Simulation summary

| Compound | Symmetry | Method | ε_elec from r2SCAN |
|---|---|---|---|
| CsAs2F7 | C2 | r2SCAN meta-GGA | 2.17 |
| RhAlO3 | R3m, #160 | r2SCAN meta-GGA | 5.70 |
| KICl4 | I4/mcm, #140 | r2SCAN meta-GGA | 3.46 |
| Ag2MgSe2 | P-3m1 | r2SCAN meta-GGA | 8.84 |
| LaNaO2 | R-3m, #166 | r2SCAN meta-GGA | 3.58 |
| CsGe4Se10H3 | R3, #146 | r2SCAN meta-GGA | 4.46 |
| PdK2Te2 | Immm, #71 | r2SCAN meta-GGA | 6.79 |
| Ti3Sr2Ba2GeO12 | R-3m, #166 | r2SCAN meta-GGA | 5.37 |
| Ac2O2Te | P-3m1, #164 | r2SCAN meta-GGA | 5.30 |
| Ba4LaSbTe4 | I4/mmm | r2SCAN meta-GGA | 7.25 |
| SnCaCs2O4 | P2/c, #13 | r2SCAN meta-GGA | 3.82 |
| BaTeO3 | R3m, #160 | r2SCAN meta-GGA | 4.47 |
| W2PbBaO8 | I-4, #82 | r2SCAN meta-GGA | 3.88 |
| ordered GaPSe0.75S3.25 | P1, #1 | r2SCAN meta-GGA | 4.95 |
| TaAcRa2O6 | R-3, #148 | r2SCAN meta-GGA | 4.25 |
| CsPbCO3F | P-6m2, #187 | r2SCAN meta-GGA | 3.16 |